monoclinic W6C5 (010) surface [C2/m, monoclinic], 9.1 Å thick / r2SCAN+rVV10 / density of states within about 0.2 eV of the Fermi level: 0.435 states/eV per atom
trigonal AlIn5N6 (10-10) surface [P31m, trigonal], 15.6 Å thick / PW91 (remark: doubtful: it includes the strain energy of another functional's geometry) / surface energy: 1.4 J/m2
rhombohedral InScN2 [R-3m, rhombohedral] / DFT-PBEsol / formation energy: -0.9 eV/atom
trigonal Sn2AuLi (10-10) surface [P-3m1, trigonal], 7.5 Å thick / rev-vdW-DF2 / work function: 3.7 eV
Mg2Zn5O7 [R3m], neutral O vacancy (site 3 of 7), 42-atom cell / HSE06+D3(BJ)-ATM / theoretical widest gap near the Fermi level: 2.459 eV / theoretical gap between filled and empty levels: 2.459 eV
monoclinic Ga2In6PAs7 [Pm, monoclinic], Te_{As} (site 2 of 7), site fraction 1/14 / DFT (LDA) (remark: doubtful: it includes the strain energy of another functional's geometry) / substitution energy: 0.4 eV
WZ gallium monoarsenide / DFT-PBEsol / elastic constant C44: 33.22 GPa
monoclinic SnSiGe2 [Cm, monoclinic] / DFT-PBEsol / mean distance from Si to its 4 nearest neighbours: 2.409 Å / mean distance from Sn to its 4 nearest neighbours: 2.634 Å
monoclinic AlMo2Li3O6 [C2/m, monoclinic] / PET-OMat-S (machine-learned potential) / shear modulus (Hill average): 57.89 GPa / Young's modulus (Hill average): 143.8 GPa
monoclinic TiSc2SiO7 (010) surface [Cm, monoclinic], 13.0 Å thick / SevenNet-0 (machine-learned potential) / surface energy: 1.2 J/m2
FeSi-type cobalt monosilicide, neutral Si_{Co}, Co-rich limit, 32-atom supercell / DFT (LDA) (remark: doubtful: it includes the strain energy of another functional's geometry) / formation energy: 4.8 eV
orthorhombic SnSi3 [Fmm2, orthorhombic] / DFT-r2SCAN / formation energy: 0.2 eV/atom